{"compound": "F-43m ZnSe(110) on P4/nmm LaCuOSe(100), fit 2", "method": "r2SCAN+rVV10", "work of separation [J/m²]": 0.514, "shortest distance across [Å]": 2.48, "interface dipole [eV]": 0.967}
{"compound": "C2/c Ta6S(100) on Pm-3m PdCu3(110)", "method": "r2SCAN+rVV10", "work of separation [J/m²]": 3.74, "shortest distance across [Å]": 2.42, "contact potential [eV]": -0.512}
{"compound": "P63/mmc C(0001) on P-3m1 SnS2(0001)", "method": "r2SCAN+rVV10", "remark": "this method failed a lab check: work of separation", "work of separation [J/m²]": 0.328}
{"compound": "orthorhombic SiSe2 (010) on cubic GaAs (110)", "method": "r2SCAN+rVV10", "work of separation [J/m²]": 0.162, "shortest distance across [Å]": 3.54, "interface dipole [eV]": -0.0825}
{"compound": "monoclinic Ba2Bi2O5 (100) on trigonal HfS2 (0001)", "method": "r2SCAN+rVV10", "work of separation [J/m²]": 0.525, "shortest distance across [Å]": 2.00, "interface dipole [eV]": -2.10}
{"compound": "Pm-3m Sc3InN(100) on P21/c As2S3(010)", "method": "r2SCAN+rVV10", "remark": "this method failed a lab check: work of separation", "work of separation [J/m²]": 3.26}
{"compound": "hexagonal Zr (0001) on hexagonal MoN (11-20)", "method": "r2SCAN+rVV10", "work of separation [J/m²]": 4.60, "shortest distance across [Å]": 2.09, "contact potential [eV]": 0.224}
{"compound": "cubic MgCu2 (100) on cubic HoTl (110)", "method": "r2SCAN+rVV10", "work of separation [J/m²]": 2.20, "shortest distance across [Å]": 2.62, "contact potential [eV]": 0.574}
{"compound": "cubic Ta (100) on cubic TbHg (100)", "method": "r2SCAN+rVV10", "work of separation [J/m²]": 2.84, "shortest distance across [Å]": 3.02, "contact potential [eV]": 0.523}
{"compound": "I-4 ZnIn2Te4(100) on P42/mnm FeGa3(001)", "method": "r2SCAN+rVV10", "work of separation [J/m²]": 1.26, "shortest distance across [Å]": 2.48, "interface dipole [eV]": 1.02}
{"compound": "tetragonal ZnGa2Se4 (001) on cubic SrO (100), coincidence cell 2", "method": "r2SCAN+rVV10", "work of separation [J/m²]": 1.10, "shortest distance across [Å]": 1.79, "interface dipole [eV]": 2.83}
{"compound": "hexagonal Co (0001) on orthorhombic IrSi (101)", "method": "r2SCAN+rVV10", "work of separation [J/m²]": 4.16, "shortest distance across [Å]": 2.18, "contact potential [eV]": -0.239}